Computed values

[rVV10] InGaS2Se (Cmc21), uniaxial strain ε = -0.75% along [010]: strain energy = 0.161 meV/atom, uniaxial stress (tension positive) = -0.289 GPa
[DFT-PBEsol] YScAlN3 (P3m1), +2.4% [1-100] uniaxial strain, lateral dimensions fixed: strain energy = 6.908 meV/atom, uniaxial stress (tension positive) = 8.304 GPa
[rev-vdW-DF2] ZrSSe (P3m1), (0001) biaxial strain, ε = +1%: strain energy = 2.008 meV/atom, mean in-plane stress (negative in compression) = 1.366 GPa
[DFT-r2SCAN] AgCuAl2Te4 (I-4), +1% biaxial strain in the (100) plane: strain energy = 1.124 meV/atom, mean in-plane stress (negative in compression) = 0.615 GPa
[MACE-MPA-0 (machine-learned potential)] Bi12SnO20 (I23), uniaxial strain ε = -3.6% along [111]: strain energy = 4.122 meV/atom, uniaxial stress (tension positive) = -2.142 GPa
[PET-OMAD-S (machine-learned potential)] CsRbLiRhBr6 (P3m1), +3% biaxial strain in the (11-20) plane, other dimensions held: strain energy = 3.806 meV/atom, mean in-plane stress (negative in compression) = 0.614 GPa
[DFT-PBEsol] Y2SSe2 (Immm), (100) biaxial strain, ε = -3%: strain energy = 21.38 meV/atom, mean in-plane stress (negative in compression) = -4.459 GPa
[DFT-r2SCAN] alpha-quartz SiO2 (P3221), +2.25% shear strain between [1-100] and [0001]: strain energy = 1.207 meV/atom, shear stress σ_s = 1.374 GPa
[SevenNet-l3i5+D3(BJ) (machine-learned potential)] In2Ga4PAs5 (Pmm2), uniaxial strain ε = -3.6% along [001]: strain energy = 5.244 meV/atom, uniaxial stress (tension positive) = -1.835 GPa
[PET-OMat-S (machine-learned potential)] PbSnTeSe (P21/m), sheared by +1.2% between the [100] and [010] axes: strain energy = 0.351 meV/atom, shear stress σ_s = 0.284 GPa
[WC] ZnAlAsS (R3m), (0001) biaxial strain, ε = -1.2%: strain energy = 2.839 meV/atom, mean in-plane stress (negative in compression) = -1.845 GPa
[DFT-HSE06] IrIn6 (P4/mmm), (001) biaxial strain, ε = -2% (remark: doubtful): strain energy = 5.865 meV/atom
[optB88-vdW] PbSe2 (lead diselenide) (I4/mcm), uniaxial strain ε = +1.5% along [100]: strain energy = 0.426 meV/atom, uniaxial stress (tension positive) = 0.297 GPa
[PET-OMat-S (machine-learned potential)] Ti2AgAl3 (Cmmm), -1.5% biaxial strain in the (010) plane: strain energy = 3.877 meV/atom, mean in-plane stress (negative in compression) = -2.809 GPa
[DFT-r2SCAN] MgAgAs-type TiPtGe, uniaxial strain ε = +1.5% along [110]: strain energy = 2.303 meV/atom, uniaxial stress (tension positive) = 2.834 GPa
[DFT-PBEsol] wurtzite zinc(II) selenide, (11-20) biaxial strain, ε = +2%: strain energy = 6.130 meV/atom, mean in-plane stress (negative in compression) = 2.285 GPa
[PET-OMAD-S (machine-learned potential)] CaF2-type platinum dialuminide, uniaxial strain ε = -3.6% along [001]: strain energy = 7.477 meV/atom, uniaxial stress (tension positive) = -3.852 GPa
[rev-vdW-DF2] BSe (boron monoselenide) (R-3m), (0001) biaxial strain, ε = +1%: strain energy = 2.627 meV/atom, mean in-plane stress (negative in compression) = 2.581 GPa
[r2SCAN-L] Rb2TeO3 (rubidium tellurite) (P321), (0001) biaxial strain, ε = +1.5%: strain energy = 1.559 meV/atom, mean in-plane stress (negative in compression) = 0.904 GPa
[PET-MAD-S 1.6 (machine-learned potential)] In5AlP4As2 (P3m1), +2.4% biaxial (0001) strain at constant perpendicular cell length: strain energy = 13.76 meV/atom, mean in-plane stress (negative in compression) = 3.402 GPa
[PET-OMAD-S (machine-learned potential)] Ga2Se2Te (I41md), uniaxial strain ε = -2% along [001]: strain energy = 1.022 meV/atom, uniaxial stress (tension positive) = -0.590 GPa
[DFT-r2SCAN] wurtzite boron monophosphide, +1.5% biaxial (10-10) strain at constant perpendicular cell length: strain energy = 7.271 meV/atom, mean in-plane stress (negative in compression) = 6.667 GPa
[DFT-PBEsol] ScAlN2 (R3m), -3% biaxial (11-20) strain at constant perpendicular cell length: strain energy = 29.81 meV/atom, mean in-plane stress (negative in compression) = -13.36 GPa
[PET-OMat-S (machine-learned potential)] MgTl2SiTe4 (I-42m), +3% uniaxial strain along [100]: strain energy = 1.853 meV/atom, uniaxial stress (tension positive) = 0.557 GPa
[r2SCAN+D3(BJ)] Zn2SiGeSe6 (R3), uniaxial strain ε = -1.5% along [0001]: strain energy = 0.587 meV/atom, uniaxial stress (tension positive) = -0.588 GPa
[DFT-PBEsol] orthorhombic lanthanum orthotantalate, (010) biaxial strain, ε = -2.4%: strain energy = 19.65 meV/atom, mean in-plane stress (negative in compression) = -9.963 GPa
[SevenNet-0 (machine-learned potential)] CoPt8 (I4/mmm), +1.5% biaxial strain in the (001) plane: strain energy = 2.134 meV/atom, mean in-plane stress (negative in compression) = 1.419 GPa
[DFT-HSE06] Ni3SnN (Pm-3m), -3% biaxial strain in the (111) plane (remark: doubtful: the k-mesh, or the interpolation on it, may be too coarse): strain energy = 4.278 meV/atom, mean in-plane stress (negative in compression) = -4.133 GPa
[WC] MgZnSe2 (P-4m2), (001) biaxial strain, ε = +2.25%: strain energy = 4.131 meV/atom, mean in-plane stress (negative in compression) = 1.155 GPa
[optPBE-vdW] MgZn5S4Se2 (P3m1), (0001) biaxial strain, ε = -2%: strain energy = 7.381 meV/atom, mean in-plane stress (negative in compression) = -2.608 GPa
[r2SCAN+D3(BJ)] ilmenite-type MgGeO3 (R-3), -2% uniaxial strain along [0001]: strain energy = 3.521 meV/atom, uniaxial stress (tension positive) = -5.879 GPa
[DFT (LDA)] Ti3Ir2Pt (P4/mmm), +1.2% biaxial strain in the (001) plane (remark: doubtful): strain energy = 4.949 meV/atom